Calculated properties

[G0W0@ωB97X-D3(BJ)//ωB97X-D3(BJ)] gaseous CrF, name: chromium monofluoride (remark: not checked against measurements): electron binding energy of occupied level 7, numbered downward from the highest with degenerate levels taken together = 33.7 eV
[r2SCAN with semicore states] amorphous phase of In-Ga-Zn-O with 1:3:6 cation stoichiometry, O atom (bonded to 1 In, 1 Ga and 1 Zn at 1.83 to 2.17 Å), defect-free quenched configuration #6 (remark: such values missed their lab check; a learned potential made the glass): ¹⁷O quadrupolar coupling constant C_Q = 4.77 MHz
[rev-vdW-DF2] clean (110) surface of molybdenum, band of the Mo-C stretch of CH3 bonded to Mo and Si (mixed with the skeletal bend at Si bonded to three C and three Mo; symmetric Mo-Si stretch of Si bonded to three C and three Mo; one mode per cell) at the reacting site before the step Cl* + SiMe3* → SiMe3Cl (earlier: SiMe3Cl dissociates at its bond to Cl), cell area 1.1 nm² (remark: such values missed their lab check in r2SCAN+rVV10): ν̃_harm = 324 cm⁻¹
[HSE06 ΔSCF on r2SCAN+rVV10 geometries] fully H-covered Si(110) (one terminal H per top Si), surface Si atom (bonded to H and 2 Si, and to O of the adsorbate; 1.4 Å above the adsorbate-free surface's top heavy atom) beside reacted RuO4 (split into HO3Ru (with H from the slab, on Si) and O (on Si)), adsorption density 0.80 nm⁻² (remark: its lab check passed, but had no case like this; other products may be lower): Si 2p3/2 binding energy (referenced to the vacuum level of the adsorbate-free surface, calibrated to one measured line) = 104.06 eV, Si 2p3/2 core-level shift with respect to the substrate line = 0.10 eV
[r2SCAN+rVV10] amorphous HfSiO4, reaction Si-O + H2S → Si-SH + H-O of one molecule with one Si-O bond, at one 1.6 Å bond picked for a low transition state, with the attacked Si bonded to 4 O, and the leaving O to 2 Si at an angle of 130° to the bond (remark: a learned potential made the glass): calculated supercell bandgap at the Γ point prior to insertion of the molecule = 4.79 eV
[r2SCAN ΔSCF on r2SCAN+rVV10 geometries] clean (110) surface of tantalum, F atom (bonded to 3 Ta of the surface) of reacted HF (split into F (on Ta) and H (on Ta)), adsorption density 0.81 nm⁻² (remark: not checked against measurements; other products may be lower): ΔBE(F 1s) vs. F bonded to H in HF(g) (adsorbate-free surface work function Φ added) = -4.08 eV, F 1s BE shift, initial-state part (adsorbate-free surface WF added, reference: F bonded to H in gas-phase HF) = 1.52 eV, electronic relaxation part of the work-function-corrected fluorine 1s XPS shift vs. F attached to H in HF vapour (Φ of the adsorbate-free surface added) = -5.60 eV
[transition-state theory with Eckart tunneling on r2SCAN-D4//ωB97X-D3(BJ)] protolytic elimination of HCl from CrO2Cl2 + H2O2 to form CrO2(OOH)Cl in the gas phase (remark: the same calculation in ωB97M-V missed its lab check on rates): common logarithm of the high-pressure limiting rate coefficient in cm³ molecule⁻¹ s⁻¹ at 100 °C = -22.0, common logarithm of the high-pressure limiting rate coefficient in cm³ molecule⁻¹ s⁻¹ at 200 °C = -20.5, common logarithm of the high-pressure limiting rate coefficient in cm³ molecule⁻¹ s⁻¹ at 300 °C = -19.4, common logarithm of the high-pressure limiting rate coefficient in cm³ molecule⁻¹ s⁻¹ at 400 °C = -18.7
[transition-state theory on PBEsol] isolated Ru adatom at the A-type step (square microfacet) of Ru(0001), with every third edge site occupied by Mn (remark: the same calculation in r2SCAN+rVV10 missed its lab check on barriers; a lower route may have been missed; the added element's arrangement is assumed): intralayer hop rate per path on the terrace, 25 °C = 0.86 s⁻¹, intralayer hop rate per path on the terrace, 100 °C = 290 s⁻¹, intralayer hop rate per path on the terrace, 250 °C = 230000 s⁻¹, intralayer hop rate per path on the terrace, 400 °C = 9e+06 s⁻¹
[r2SCAN+rVV10] amorphous SrTiO3, reaction Ti-O + H2 → Ti-H + H-O of one molecule with one Ti-O bond, at one 1.99 Å bond picked as typical, with the attacked Ti bonded to 5 O, and the leaving O to 2 Ti and 2 Sr at angles of 86°, 97° and 101° to the bond, in the product (remark: a learned potential made the glass; other bonds change too; reducing the cations instead may be far more favourable): net charge on the attacked Ti by Bader partitioning = 2.17 e, leaving O Bader charge = -1.34 e, Bader charge of the molecule-derived attacking H = -0.58 e, partial charge (Bader) on the transferred H = 0.62 e
[HSE06 on r2SCAN geometries] low-density a-InGaZnO4 (ρ = 5.53 g/cm³), O atom (bonded to 1 In, 1 Ga and 2 Zn; 2.10 Å from the defect) at an O vacancy with one H 4.3 Å away (charge +1; as H on metal; the missing O was bonded to 3 Ga and 1 Zn; the metals nearest to the vacant site are Ga at 2.1 Å, Zn at 2.2 Å, Ga at 2.4 Å, Ga at 2.5 Å and Ga at 3.1 Å) (remark: such values missed their lab check; a learned potential made the glass; the structure isn't a minimum in HSE06): ¹⁷O quadrupolar coupling constant C_Q = -2.08 MHz
[r2SCAN] rutile germanium dioxide [P42/mnm], interstitial vanadium, lowest-energy structure on the migration pathway (remark: the supercell may bias an open shell's anisotropy; not checked against measurements): lowest eigenvalue of the elastic dipole tensor in charge state +2, with the Fermi level at the VBM (positive for lattice expansion) = 15.2 eV, intermediate principal value of the elastic dipole tensor (positive = expansive) for charge state +2, Fermi level at the VBM = 21.7 eV, largest eigenvalue of the defect force-dipole tensor at charge +2, with the Fermi level at the valence band edge (positive when the defect expands the lattice) = 39.8 eV
[r2SCAN] HfZrO4 [Pc], Y on Hf's site next to interstitial H, polar orthorhombic phase, Hf and Zr in alternate (001) planes, charge -2 (remark: such values missed their lab check): initial-state O 1s core-level binding-energy shift relative to the perfect crystal (single atom 3.2 Å from the defect center, lower value of the 2 inequivalent sites at that distance) = -0.51 eV, initial-state O 1s core-level binding energy shift relative to the pristine crystal for an atom 3.2 Å from the defect center (higher value of 2 inequivalent site types at that distance) = -0.29 eV, initial-state O 1s BE shift vs. pristine bulk (one atom, 3.3 Å from defect center) = -0.47 eV, initial-state chemical shift of the oxygen 1s binding energy, referenced to the perfect host, for the atom with the 3rd highest value among 3 distinct kinds located 3.4 Å from the centre of the defect = -0.53 eV, initial-state ΔEB(O 1s) w.r.t. perfect crystal (one atom at r = 3.4 Å from defect center, 2nd highest value of 3 site types at this r) = -0.38 eV, oxygen 1s initial-state core-level shift (CLS) in binding energy with respect to the pristine crystal, for the one atom with the highest value among 3 inequivalent types 3.4 Å from the center of the defect = -0.11 eV
[HSE06] wurtzite AlN [P63mc], Fe on Al's site, charge 0, spin 5/2, about C3v symmetry, nucleus: N with 3 Al at 1.88 to 1.89 Å and 1 Fe at 1.95 Å, 1.95 Å from the atom with the most spin, mean of 3 alike: ¹⁴N isotropic hyperfine coupling constant = 3.72 MHz, ¹⁴N anisotropic hyperfine constant b (A∥ = a + 2b) = 0.88 MHz, ¹⁴N quadrupole coupling constant e²qQ/h = 0.23 MHz, η = 0.24, spin-up minus spin-down electron count in the atom's Voronoi cell = 0.169 electrons, site-projected net spin of s character (PAW sphere) = 0.008 electrons
[r2SCAN on r2SCAN+rVV10 geometries] clean monoclinic HfO2(001) surface, surface Hf atom (bonded to 6 O, and to F of the adsorbate; 1.2 Å below the adsorbate-free surface's top heavy atom) beside intact adsorbed BF3, adsorption density 0.95 nm⁻² (remark: the surface is metastable, as it has a lower form; partly dissociated, with a bond stretched by over 18%; at best metastable, as a reacted form is lower; a bond of the surface opens): ground-state QTAIM charge of Hf = 2.64 e, atoms-in-molecules (AIM) charge on Hf with the core vacancy present and its charge counted = 2.79 e
[PBEsol] ZrO2 (polar orthorhombic Pca2₁) doped with Eu on 6.25% of the cation sublattice and charge-balanced by vacancies on 1.56% of O sites, no applied stress, Zr30Eu2O63 quasirandom supercell (one configuration), homogeneous reversal via polar-spacer layer interchange (remark: not checked against measurements): barrier height for polarization switching = 20.0 meV per formula unit, energy of the switched state referenced to the as-built state, dopants staying on the same sites = 6.5 meV per formula unit, ½ΔP on switching, c-axis component = 48.1 μC cm⁻²
[ωB97M-V/SMD//B3LYP-D4 with no outer waters] [Hg(C2O4)2(H2O)2]²⁻(aq), distorted square pyramidal, singlet, ligand bound by 3 carboxyl O; ligand, in any protonation state: oxalate: IAO charge on Hg = 1.43 e, mean intrinsic atomic orbital charge per oxalate ligand = -1.74 e, average H2O ligand charge (IAO) = 0.03 e, net atomic charge of the most positive H from IAO population analysis = 0.423 e
[HSE06 on r2SCAN geometries] cubic gallium antimonide (GaSb) [F-43m], O_Sb at the Sb core of the 30° Shockley partial dislocation, Burgers vector 1/6⟨112⟩, line along ⟨110⟩, glide plane (111), core structure: glide set, with its core atoms paired along the line, one defect per 17.3 Å of line (remark: the same calculation in r2SCAN missed its lab check in Si; includes the potential of a charged line, which depends on the cell; an electronic state is unsure): Eb to the dislocation (q = -1, Eb > 0 attractive) = 1.49 eV
[HSE06-D3(BJ)//r2SCAN+rVV10] (101) surface of α-cristobalite SiO2 with 4.9 Q³ silanols per nm², reaction O-SiH(NMe2)2* + NH3 → O-Si(NH2)(NMe2)2* + H2 (co-reactant's ligand exchange; following O-H* + SiH(NMe2)3 → O-SiH(NMe2)2* + HNMe2; the grafted Si is bonded to one O of the surface), 1.63 nm² supercell: slab ε_LUMO referenced to the vacuum level (after the step, any evolved gas removed) = -0.76 eV
[PBEsol on r2SCAN geometries] hexagonal zirconium (Zr) [P63/mmc], Os dissolved (remark: the same calculation in r2SCAN missed its lab check on differences between solutes): activation energy for vacancy-mediated diffusion at equilibrium, referenced to the most stable site = 2.99 eV
[ωB97M(2) with measured sublimation enthalpies and rev-vdW-DF2's formation energy of the solid] reaction ScCp2Cl(g) + 1/2 Si2H6(g) → ScSi(s) + 2 CpH(g) + HCl(g) (remark: the same calculation in ωB97M-V missed its lab check): reaction enthalpy ΔH at T = 298 K = 2.48 eV
[r2SCAN-D4//ωB97X-D3(BJ)] metathesis reaction MoOF4 + SiH2I2 → MoOF3I + SiH2FI in the gas phase (remark: not checked against measurements; part of the path wasn't followed, so the barrier may be higher): enthalpy of activation at 298 K measured from the separated reactants along the singlet path = 46.6 kJ/mol
[r2SCAN+rVV10] F adsorbed on clean Rh(100), coverage 3.5 nm⁻², 1.15 nm² surface cell (remark: its electronic state is in doubt; this method missed its lab check on level shifts): work function = 5.90 eV, Δφ vs. the unmodified surface = 0.70 eV
[PBEsol] WC-type tantalum nitride, diffusion of the Co_{Ta}-V_{Ta} complex, path: the lowest for long-range travel within one plane (remark: a rival form or path lies close; a doubtful electronic state; not checked against measurements): lowest principal value of the elastic dipole difference, saddle point minus orientation-averaged ground state (positive = expansive) = 0.0 eV, intermediate principal component of the activation elastic dipole, saddle point minus orientation-averaged ground state (positive if it expands the crystal) = 4.1 eV, largest principal value of the saddle-point elastic dipole tensor relative to the orientationally averaged ground-state dipole tensor (positive for lattice expansion) = 17.4 eV
[r2SCAN+rVV10] hydrogenated amorphous silicon carbide (SiC:H) with 42% H (modelled as Si40C44H60), reaction Si-CH3 + HBr → Si-Br + CH4 of one molecule with one Si-CH3 bond, at one 1.86 Å bond picked as typical, with the attacked Si bonded to 4 C, and the leaving C to 3 H and 1 Si at angles of 107°, 113° and 114° to the bond (remark: this method missed its lab check on reaction energies; the glass is a bond-switching model): Gibbs free energy of reaction at 25 °C with the byproduct released to the gas phase and each gas at 1 bar = -1.07 eV, Gibbs free energy of reaction at 400 °C with the byproduct released to the gas phase and each gas at 1 bar = -1.03 eV, Gibbs free energy of reaction at 900 °C with the byproduct released to the gas phase and each gas at 1 bar = -0.95 eV